{"formula": "monoclinic KGd₃O₂NI₃", "sg": "No. 12", "xc": "HSEsol", "magnetic moment [μB per atom]": 0.00}